{"formula": "Te₂MoO₉", "sg": "Cmmm", "xc": "DFT-PBE", "atomic volume [Å3/atom]": 15.0}
{"formula": "MgCo2O4", "sg": "Fd-3m", "xc": "PBE+U", "atomic volume [Å3/atom]": 9.7}
{"formula": "Cr₂WB₃", "sg": "Amm2", "xc": "DFT-PBE", "atomic volume [Å3/atom]": 9.1}
{"formula": "PtNiSi2", "sg": "Pmn21", "case": "-1.2% uniaxial strain along [100]", "xc": "PET-OMat-S (machine-learned potential)", "atomic volume [Å3/atom]": 13.8}
{"formula": "InGa4AlSb6", "sg": "P3m1", "xc": "MACE-MPA-0 (machine-learned potential)", "atomic volume [Å3/atom]": 30.8}
{"formula": "Al₂B₂N₃As", "sg": "Pmm2", "xc": "PET-OMat-S (machine-learned potential)", "remark": "without LO-TO splitting", "top zone-centre optical mode [1/cm]": 894}
{"formula": "Sc2SeTe2", "case": "sheet", "xc": "DFT-PBE", "valence band maximum below the vacuum level [eV]": 5.28}
{"formula": "MgAg6Zn", "sg": "P4/mmm", "xc": "LAK", "calculated energy band gap [eV]": 0.00}
{"formula": "Ga₂In₅Sb₇", "sg": "R3m", "xc": "DFT-PBEsol", "remark": "doubtful", "density of states N(E) averaged over approximately EF ± 0.4 eV [states/eV per atom]": 0.053}
{"formula": "W2S3Te", "sg": "P3m1", "case": "-1.2% uniaxial strain along [1-100]", "xc": "SevenNet-l3i5+D3(BJ) (machine-learned potential)", "energy difference ΔE with respect to the unstrained lattice [meV/atom]": 0.999, "axial stress under uniaxial loading (tensile positive) [GPa]": -1.408}
{"formula": "SnSSe", "sg": "P3̄m1", "case": "on the lattice of ZrSSe", "xc": "DFT (LDA)", "calculated min. direct gap [eV]": 0.783}
{"formula": "TeMoO6", "sg": "P4mm", "xc": "PET-MAD-S 1.6 (machine-learned potential)", "frequency of the lowest Γ-point optical mode (negative values denote imaginary frequencies) [1/cm]": -130.8}
{"formula": "CuNa₂Si₂O₆", "sg": "P2₁/c", "xc": "SevenNet-0 (machine-learned potential)", "remark": "without LO-TO splitting", "top zone-centre optical mode [1/cm]": 988}
{"formula": "CuCo₇", "sg": "C2/m", "xc": "MEAM (force field)", "bulk modulus B0 [GPa]": 184}
{"formula": "Ta3CN2", "sg": "Amm2", "case": "+2.4% uniaxial strain along [100], other dimensions held", "xc": "DFT-PBE", "remark": "doubtful: the average over energy may be far from the value at the Fermi level itself, and can even change the other way", "density of states N(E) averaged over approximately EF ± 0.2 eV [states/eV per atom]": 0.228}
{"formula": "NiPt₂FeSi₂", "sg": "R3̄m", "xc": "DFT (LDA)", "atomic volume [Å3/atom]": 14.1}